Simulation summary

formula & space group & theory & result \\
\hline
(210)-oriented Al$_{3}$InAs$_{4}$ surface & Pmn2$_{1}$ & r²SCAN+rVV10 & surface energy 0.80 J/m2 \\
AuBSe$_{2}$ & I-42d & r²SCAN+rVV10 & formation energy per atom 0.04 eV per atom \\